free-standing rs-AlN(100) (bulk space group Fm-3m, thickness of 8 cation layers), 2×2 supercell, 3 H2O adsorbed on each surface per 32 Å² cell / r²SCAN+rVV10 (remark: not checked against measurements; it may have no barrier to the lower form; only metastable) / energy relative to bulk wurtzite (P63mc) and isolated H2O at 0 K: 138.3 meV per cation / energy relative to the most stable structure found for this film: 51 meV per cation